{"compound": "aluminum nitride (AlN)", "system": "Be_Al-Zn_Al complex, charge +1, spin 3/2, about Cs symmetry, nucleus: Al with 4 N at 1.87 to 1.89 Å, 1.89 Å from the atom with the most spin", "method": "DD-PBE0 on HSE06 geometries", "remark": "a lower, rearranged state exists; a state with opposed spins is lower; the ground state is unsure", "quadrupole coupling eQVzz/h of ²⁷Al [MHz]": 4.16, "net spin on the atom (in its Voronoi cell) [electrons]": -0.002}
{"compound": "corundum (aluminium oxide)", "system": "Ag_Al, charge -1, spin 1/2, about C1 symmetry, nucleus: Al with 6 O at 1.82 to 2.01 Å, 2.83 Å from the atom with the most spin", "method": "PBEsol on HSE06 geometries", "quadrupole coupling eQVzz/h of ²⁷Al [MHz]": 1.87, "net spin on the atom (in its Voronoi cell) [electrons]": -0.002}